Calculated properties

bare TiC(100), etch step CF4(g) → CF3 (near the surface, with no covalent bond to it) + F (on 1 Ti) (CF4 breaking its C-F bond), 1.21 nm² cell; RPBE//r2SCAN+rVV10 (remark: not checked against measurements); adsorption energy before reaction (negative if bound) 0.19 eV; energy of reaction, separated reactants to product 1.69 eV; energy change for the same dissociation on going from isolated reactants to the most stable product identified (whose bonding need not match the equation) 1.06 eV
a-GaZnO (Ga:Zn = 1:5), O atom (bonded to 2 Ga and 1 Zn at 1.83 to 1.96 Å), defect-free, melt-quenched sample 4; r2SCAN (remark: such values missed their lab check; a learned potential made the glass); ¹⁷O NMR quadrupolar coupling parameter C_Q 4.92 MHz; asymmetry parameter of the nuclear quadrupole interaction 0.66
Ta4N5 (I4/m), Rh at an interstitial site; PBEsol on r2SCAN geometries (remark: not checked against measurements); dissolution energy of Rh, referenced to bulk Rh 2.95 eV
amorphous In-Ga oxide (In:Ga = 2:1), In atom (bonded to 6 O; 3.61 Å from the defect) at an O vacancy (charge +2; the missing O was bonded to 4 In; nearest metals In at 1.8 Å, In at 2.3 Å, In at 2.5 Å, In at 2.8 Å and Ga at 3.5 Å); r2SCAN (remark: such values missed their lab check, which had only other elements; a learned potential made the glass; includes a lasting rearrangement of the glass); C_Q(¹¹⁵In) -129 MHz; asymmetry parameter of the nuclear quadrupole interaction 0.16
amorphous In-Zn oxide (In:Zn = 5:1), H atom (neighbours In at 1.82 Å (which has 5 O), In at 1.90 Å (5 O); nearest O at 2.50 and 2.66 Å) at interstitial H (charge -1; as H on metal; nearest metals In at 1.8 Å, In at 1.9 Å, Zn at 2.2 Å, Zn at 3.5 Å and In at 3.5 Å); r2SCAN (remark: such values missed their lab check, which had only other elements; a learned potential made the glass; usually not the lowest form at this charge); ²H NMR quadrupolar coupling parameter C_Q 0.065 MHz; asymmetry parameter of the nuclear quadrupole interaction 0.27
Ga2O3 (amorphous), O atom (bonded to 3 Ga; 3.75 Å from the defect) at an O vacancy with one H 3.0 Å away (charge -1; as H on metal; the missing O was bonded to 3 Ga; the metals nearest to the vacant site are Ga at 1.5 Å, Ga at 1.8 Å, Ga at 2.3 Å, Ga at 3.2 Å and Ga at 3.5 Å); r2SCAN (remark: such values missed their lab check; a learned potential made the glass; metals trap two of the electrons); ¹⁷O NMR quadrupolar coupling parameter C_Q 5.22 MHz; asymmetry parameter of the nuclear quadrupole interaction 0.52
dissociation step *CHOH → *CH + *OH on the (100) facet of Ir; RPBE//rev-vdW-DF2; Ea from the adsorbed reactant 0.66 eV
atomic Cl adsorbed on Si-terminated MnP-type RhSi(011) (axes b < a < c) precovered with 4.4 PF3 per nm², 1.58 nm² cell; optB88-vdW//rev-vdW-DF2 (remark: the same calculation in rev-vdW-DF2 missed its lab check on clean surfaces); energy of adsorption (negative = exothermic) -3.36 eV; change in adsorption energy relative to the clean surface (positive = weaker binding) 0.27 eV
dissociation of adsorbed HCOOH into CHOH* and O* on Ru(0001) bearing 1.3 2,3-dimethyl-1,3-butadiene per nm², 1.59 nm² cell, dmbd: 2,3-dimethylbutadiene; harmonic transition-state theory on r2SCAN+rVV10//rev-vdW-DF2 (remark: the same calculation in rev-vdW-DF2 missed its lab check on clean surfaces' barriers; any barrier to entering the layer is left out); log10(sr) at 300 °C, with sr the reactive sticking coefficient without blocking by the layer -1.4
low-density a-InGaZnO4 (ρ = 5.24 g/cm³), Ga atom (bonded to 4 O; 2.53 Å from the defect) at an O vacancy (charge +2; the missing O was bonded to 1 In, 1 Ga and 1 Zn; nearest metals Zn at 1.8 Å, In at 2.3 Å, Ga at 2.5 Å, Ga at 3.5 Å and In at 4.0 Å); HSE06 on r2SCAN geometries (remark: such values missed their lab check; a learned potential made the glass; includes a lasting rearrangement of the glass); gallium-71 quadrupolar coupling C_Q -19.4 MHz
monoclinic ZrO2 (P21/c), Ta on Zr's site, charge 0, spin 1/2, about C1 symmetry, nucleus: O with 1 Ta at 2.05 Å and 2 Zr at 2.05 to 2.17 Å, 2.05 Å from the atom with the most spin; DD-PBE0 on HSE06 geometries; ¹⁷O isotropic hyperfine coupling constant 3.52 MHz; A_dip(¹⁷O) (A∥ = A_iso + 2A_dip) -2.47 MHz; ¹⁷O nuclear quadrupole coupling e²Qq/h -1.34 MHz; integrated spin magnetization in the atom's Voronoi volume 0.029 electrons
amorphous phosphosilicate with a 1:8 phosphorus-to-silicon atom ratio (represented by Si32P4O74), reaction P=O + HCl → P(Cl)-OH of one molecule with one P=O bond, at one 1.45 Å P=O bond chosen for both a low-energy transition state and a low-energy product, with the attacked P bonded to 4 O and the double-bonded O bonded to 1 P; rev-vdW-DF2 on r2SCAN+rVV10 geometries (remark: not checked against measurements; the glass is a bond-switching model); initial-state energy (molecule next to the bond) referenced to the free gas and the bare glass 0.92 eV
alpha-gallium nitride, Pt at an interstitial site, charge +3, spin 1/2, about C1 symmetry, nucleus: Ga with 4 N at 1.89 to 1.99 Å and 1 Ga at 2.73 Å, 3.94 Å from the atom with the most spin; HSE06 (remark: this charge is never the stable one; the isotropic part lacks core polarization); gallium-69 contact hyperfine constant 9.06 MHz; dipolar hyperfine coupling T(⁶⁹Ga) (A∥ = A_iso + 2T) 7.31 MHz
BN (F-43m), interstitial H next to interstitial H, charge +1, spin 1/2, about C3v symmetry, nucleus: N with 4 B at 1.51 to 1.57 Å, 3.07 Å from the atom with the most spin, mean of 3 alike; r2SCAN on HSE06 geometries (remark: this charge is never the stable one; the sign means little, as η is near 1); ¹⁴N quadrupole coupling constant e²qQ/h 0.11 MHz
tungsten trioxide (P21/c), substitutional Pt impurity at the W site; DD-RSH-CAM (remark: this charge state isn't settled); closest platinum–oxygen distance, charge state -1 1.90 Å; platinum displacement from the lattice site in the -1 charge state 0.27 Å; closest platinum–oxygen distance, charge state -2 1.92 Å; platinum displacement from the lattice site in the -2 charge state 0.19 Å; closest platinum–oxygen distance, charge state -3 1.92 Å; platinum displacement from the lattice site in the -3 charge state 0.18 Å
initially clean Mo(211) after adsorption of 8.3 Br atoms per nm², removal of one surface atom as MoBr5(g), 0.97 nm^2 surface supercell; r2SCAN+rVV10 (remark: not checked against measurements; an upper bound; r2SCAN+rVV10's magnetism here may be an artefact); lowest removal energy found among the sites, with any ligands supplied by the surface 11.06 eV